Simulation summary

Compound; Space group; Case; Method; Remark; Substitution energy [eV]
Al3P2Sb; P3m1; Si at the P position (Si_{P}) (site 1 of 2), 1 in 18; revTPSS; doubtful: it includes the strain energy of another functional's geometry; 1.41
Sr2Au3Al4Sb; P-4m2; In at the Au position (In_{Au}) (4-fold site), 1 in 12; LDA; doubtful: it includes the strain energy of another functional's geometry; 0.55
NbS; P-3m1; Pd substituting for Nb, 1 in 18; SCAN+rVV10; doubtful: it includes the strain energy of another functional's geometry; 0.97
HfCoIn5; P4/mmm; Al substituting for In (12-fold site), 1 in 20; HSE06; -; -0.18
BaCa2Mg2In2; R-3m; Sn at the In position (Sn_{In}), 1 in 8; HSE06; doubtful: it includes the strain energy of another functional's geometry; -0.70
SrAuCuGe2; I-4m2; Sn substituting for Ge, 1 in 10; HSE06; -; 0.02
CaLaCuSe2Te; Cmcm; Zn substituting for Cu, 1 in 6; LDA; doubtful: it includes the strain energy of another functional's geometry; 0.29
YCuOSe; P4/nmm; Li at the Cu position (Li_{Cu}), 1 in 8; optB88-vdW; doubtful: it includes the strain energy of another functional's geometry; -2.01
Pb7S3Se3Te; P1; Bi at the Pb position (Bi_{Pb}) (site 2 of 7), 1 in 14; LDA; -; 0.89
MgTiCu4In2; P4/mmm; Hf at the Ti position (Hf_{Ti}), 1 in 4; r²SCAN+SOC; -; -0.10
TiWMo2Co12; P-6m2; Pb substituting for Mo, 1 in 6; HSE06; -; 2.02
BaSrAg2Te2F2; P4mm; S substituting for F, 1 in 8; BEEF-vdW; doubtful: it includes the strain energy of another functional's geometry; 4.52